Calculated properties

r²SCAN+D3(BJ) run on CaInF6 (#225) finished: density of states within about 0.2 eV of the Fermi level = 1.771 states/eV per atom
WC run on AgCuAu2Sn2 (#71), +2% uniaxial strain along [100] finished: density of states within about 0.2 eV of the Fermi level = 0.339 states/eV per atom